{"compound": "tetragonal Rb4HCl3", "space_group": "P4/mmm, No. 123", "method": "PBEsol+D3", "minimum optical phonon frequency ω_min at the Γ point (imaginary modes negative) [cm^-1]": 25.26}
{"compound": "SnSi3O8", "space_group": "R3m", "method": "MACE-MPA-0+D3(BJ) (machine-learned potential)", "E_f [eV atom⁻¹]": -2.49}
{"compound": "cubic NbFeCoSi", "space_group": "F-43m, No. 216", "system": "uniaxial [110] strain of +1.5%", "method": "DFT-PBE", "density of electronic states g(E) within roughly 0.2 eV on either side of the Fermi level [states/eV per atom]": 0.295, "average electron speed at the Fermi level [10⁵ m/s]": 2.686, "spin polarization P close to the Fermi level [%]": 89.82, "largest atomic spin magnetic moment [μB]": 1.056}
{"compound": "hexagonal TaWAl", "space_group": "P-6m2, No. 187", "method": "DFT-r2SCAN", "D(E_F) [states/eV per atom]": 0.536, "average electron speed at the Fermi level [10⁵ m/s]": 5.026}
{"compound": "trigonal CuFe5Se6", "space_group": "P-3m1, No. 164", "system": "uniaxial [11-20] strain of -2%", "method": "DFT-PBEsol", "volume per atom [Å³ per atom]": 14.8}
{"compound": "tetragonal ordered ZnTe0.5Se0.5", "space_group": "P-4m2, No. 115", "system": "+1% isotropic strain within the (100) plane", "method": "RPBE", "volume per atom [Å³ per atom]": 28.8}
{"compound": "ThO2", "space_group": "Fm-3m", "system": "+1% biaxial strain in the (001) plane", "method": "DFT-PBEsol", "remark": "doubtful", "m_h* (harmonic average over directions) [mₑ]": 1.216}
{"compound": "NiAg2Cu4", "space_group": "I4mm", "system": "at 8 GPa", "method": "DFT-PBEsol", "change in cell volume [%]": -4.552}
{"compound": "YCl3", "system": "two-dimensional structure", "method": "DFT (LDA)", "VBM depth below vacuum [eV]": 8.48}
{"compound": "orthorhombic ordered Mg0.5Zn0.5Se0.5Te0.5", "space_group": "Pmm2, No. 25", "system": "+1% isotropic strain within the (001) plane", "method": "DFT-PBEsol", "m_h* (harmonic average over directions) [mₑ]": 0.310, "elastic strain energy [meV per atom]": 0.815, "average in-plane stress (σ_xx + σ_yy)/2 (tensile > 0) [GPa]": 0.518}
{"compound": "LiHO", "space_group": "Pmc21", "method": "HSE06@PBE", "theoretical lowest direct band-gap energy E_dir [eV]": 6.331}
{"compound": "rhombohedral YFe3", "space_group": "R-3m, No. 166", "system": "+1.6% isotropic strain within the (0001) plane", "method": "r²SCAN+rVV10", "magnetization M [μ_B/atom]": 1.62, "measured": "unstrained YFe3 (R-3m): saturation moment per atom = 1.25 μB"}